Simulation summary

Task: estimate the PBE+D3(BJ) result for SbB2As3 [P-6m2] (remark: doubtful: the k-mesh, or the interpolation on it, may be too coarse).
Answer: mean distance to the nearest neighbour 2.198 Å, shortest distance from Sb to its first shell of neighbours 2.618 Å and longest distance from Sb to its first shell of neighbours 2.618 Å

Task: estimate the PBE+U result for Cs4 F12 Hg1 Ni3 [Cmmm].
Answer: energy of formation -2.48 eV/atom